YFe₁₂B₆ (#166) by DFT-r2SCAN → ⟨V_Bader⟩(Y) 14.5 Å3, ⟨V_Bader⟩(Fe) 10.7 Å3, ⟨V_Bader⟩(B) 9.3 Å3
In2Sn3Bi2 (Pnnm) by r2SCAN+rVV10 → ⟨V_Bader⟩(In) 25.7 Å3, ⟨V_Bader⟩(Sn) 28.3 Å3, ⟨V_Bader⟩(Bi) 31.9 Å3
Fe₂Ni₃Ir (#11) by DFT-r2SCAN → ⟨V_Bader⟩(Fe) 10.1 Å3, ⟨V_Bader⟩(Ni) 11.1 Å3, ⟨V_Bader⟩(Ir) 17.3 Å3
Mg₈IrCu₂ (#12) by DFT-r2SCAN → ⟨V_Bader⟩(Mg) 7.4 Å3, ⟨V_Bader⟩(Ir) 56.8 Å3, ⟨V_Bader⟩(Cu) 41.7 Å3
Y₄AgSeS₂ (#10) by DFT-r2SCAN → ⟨V_Bader⟩(Ag) 33.3 Å3, ⟨V_Bader⟩(Y) 16.0 Å3, ⟨V_Bader⟩(Se) 31.5 Å3, ⟨V_Bader⟩(S) 27.7 Å3
Rb2CrBrCl3 (Aea2) by r2SCAN+U+rVV10 → ⟨V_Bader⟩(Rb) 28.1 Å3, ⟨V_Bader⟩(Cr) 11.4 Å3, ⟨V_Bader⟩(Br) 42.3 Å3, ⟨V_Bader⟩(Cl) 30.6 Å3
K₂SrCdSb₂ (#26) by r2SCAN+rVV10 → ⟨V_Bader⟩(K) 23.5 Å3, ⟨V_Bader⟩(Sr) 21.5 Å3, ⟨V_Bader⟩(Cd) 26.9 Å3, ⟨V_Bader⟩(Sb) 51.7 Å3
HfZr₄Ag (#123) by DFT-r2SCAN → ⟨V_Bader⟩(Hf) 25.1 Å3, ⟨V_Bader⟩(Zr) 20.8 Å3, ⟨V_Bader⟩(Ag) 23.9 Å3
CrCl₃·6H₂O (#15) by r2SCAN+U+rVV10 → ⟨V_Bader⟩(Cr) 8.2 Å3, ⟨V_Bader⟩(O) 16.2 Å3, ⟨V_Bader⟩(H) 1.8 Å3, ⟨V_Bader⟩(Cl) 32.9 Å3
K2Pd(NO3)4 (P21/c) by DFT-r2SCAN → ⟨V_Bader⟩(K) 20.5 Å3, ⟨V_Bader⟩(Pd) 19.0 Å3, ⟨V_Bader⟩(N) 5.8 Å3, ⟨V_Bader⟩(O) 15.5 Å3
Ca₃Ag₂Br₈ (#12) by r2SCAN+rVV10 → ⟨V_Bader⟩(Ag) 22.5 Å3, ⟨V_Bader⟩(Ca) 13.8 Å3, ⟨V_Bader⟩(Br) 38.3 Å3
Y₄RuCu₂Zn (#166) by DFT-r2SCAN → ⟨V_Bader⟩(Y) 16.3 Å3, ⟨V_Bader⟩(Ru) 29.7 Å3, ⟨V_Bader⟩(Cu) 23.4 Å3, ⟨V_Bader⟩(Zn) 25.9 Å3